Simulation summary

compound & space group & system & theory & remark & Si-29 contact hyperfine constant [MHz] & anisotropic HF interaction constant b for ²⁹Si (defined by A∥ = a + 2b) [MHz] \\
\hline
3C-SiC & - & Ir substitutional on Si (IrSi), 3C polytype, charge 0, spin 1/2, about Cs symmetry, nucleus: Si with 4 C at 1.88 to 1.91 Å, 3.1 Å from the atom with the most spin & PBEsol on HSE06 geometries & probably depends on the cell's size; the isotropic part lacks core polarization & -2.68 & -0.52 \\
diamond cubic Si & Fd-3m & Au on Si's site next to Sb on Si's site, charge 0, spin 1, about C3v symmetry, nucleus: Si with 3 Si at 2.33 to 2.35 Å and 1 Sb at 2.53 Å, 4.17 Å from the atom with the most spin, mean of 3 alike & HSE06 hybrid DFT & the ground state is unsure; the isotropic part lacks core polarization & -2.16 & -1.19 \\
zircon (ZrSiO4) & - & Al substitutional on Si (AlSi), charge +1, spin 1, about C2 symmetry, nucleus: Si with 4 O at 1.62 to 1.63 Å, 3.28 Å from the atom with the most spin, mean of 2 alike & r2SCAN on HSE06 geometries & a lower, rearranged state exists; the isotropic part lacks core polarization & 3.07 & -0.16 \\
alpha-quartz SiO2 & P3221 & Hg substitutional on Si (HgSi), charge -1, spin 1/2, about C2 symmetry, nucleus: Si with 4 O at 1.60 to 1.62 Å, 6.23 Å from the atom with the most spin, mean of 2 alike & r2SCAN on HSE06 geometries & the isotropic part lacks core polarization & -2.07 & -0.32 \\
beta-Si3N4 & - & Ag interstitial (Ag_i), charge 0, spin 1/2, about C3h symmetry, nucleus: Si with 4 N at 1.73 to 1.74 Å, 6.05 Å from the atom with the most spin, mean of 6 alike & PBEsol on HSE06 geometries & the isotropic part lacks core polarization & -3.30 & -0.05 \\
sinoite (Si2N2O) & - & F–B defect pair (FO–BSi), charge -1, spin 1/2, about C1 symmetry, nucleus: Si with 1 F at 1.69 Å and 3 N at 1.79 to 1.91 Å, with the most spin & DD-PBE0 on HSE06 geometries & this charge is never the stable one; the isotropic part lacks core polarization & -1027 & -45.4 \\
cubic Y2O3 & - & Si substitutional on Y (SiY), charge +2, spin 1/2, on the Y site with 6 O at a mean 2.28 Å, about C1 symmetry, nucleus: Si with 4 O at 1.68 to 1.69 Å, part of the defect, 2.97 Å from the atom with the most spin & r2SCAN on HSE06 geometries & the isotropic part lacks core polarization & 3.86 & -0.49 \\
HfSiO4 & I41/amd & Si–B defect pair (SiHf–BSi), charge -2, spin 1/2, about Cs symmetry, nucleus: Si with 3 O at 1.75 to 1.80 Å, part of the defect and with the most spin & DD-PBE0 on HSE06 geometries & the isotropic part lacks core polarization & -2539 & -50.2 \\
wurtzite GaN & P63mc & Li on Ga's site next to Si on Ga's site, charge +1, spin 1, about C1 symmetry, nucleus: Si with 4 N at 1.73 to 1.80 Å, part of the defect, 3.87 Å from the atom with the most spin & DD-PBE0 on HSE06 geometries & the isotropic part lacks core polarization & 1.11 & -0.17 \\
ZB InP & - & Si substitutional on P (SiP), charge 0, spin 1/2, about Cs symmetry, nucleus: Si with 4 In at 2.55 to 2.65 Å, part of the defect and with the most spin & r2SCAN on HSE06 geometries & sensitive to the k-mesh; the isotropic part lacks core polarization & -18.6 & -25.8 \\
monoclinic HfO2 & - & Y–Si defect pair (YHf–SiHf), charge 0, spin 1/2, about C1 symmetry, nucleus: Si with 5 O at 1.67 to 1.84 Å, part of the defect, 2.95 Å from the atom with the most spin & DD-PBE0 on HSE06 geometries & a lower, rearranged state exists; the isotropic part lacks core polarization & 17.2 & -0.38 \\
ordered Hf0.5Zr0.5O2 & Pc & Si–Si defect pair (SiHf–SiHf), polar orthorhombic phase, Hf and Zr in alternate (001) planes, charge -1, spin 1/2, about C1 symmetry, nucleus: Si with 5 O at 1.71 to 1.83 Å, part of the defect, 6.45 Å from the atom with the most spin & HSE06 hybrid DFT & this charge is never the stable one; the isotropic part lacks core polarization & -0.02 & -0.12 \\
monoclinic ZrO2 & P21/c & Ca on Zr's site next to Si on Zr's site, charge -1, spin 1/2, about C1 symmetry, nucleus: Si with 4 O at 1.62 to 1.69 Å, part of the defect, 3.0 Å from the atom with the most spin & DD-PBE0 on HSE06 geometries & this charge is never the stable one; the isotropic part lacks core polarization & 11.6 & -0.42 \\
argutite (GeO2) & - & Si–Al defect pair (SiGe–AlGe), charge 0, spin 1/2, about Cs symmetry, nucleus: Si with 6 O at 1.75 to 1.94 Å, part of the defect, 1.94 Å from the atom with the most spin & r2SCAN on HSE06 geometries & the isotropic part lacks core polarization & 14.4 & -0.07 \\
zinc-blende SiGe & F-43m & Fe on Si's site, an ordered alloy, charge -2, spin 2, about Td symmetry, nucleus: Si with 4 Ge at 2.38 to 2.40 Å, 3.94 Å from the atom with the most spin, mean of 12 alike & r2SCAN on HSE06 geometries & rough, as it's sensitive to the k-mesh; the isotropic part lacks core polarization & -6.70 & -1.00 \\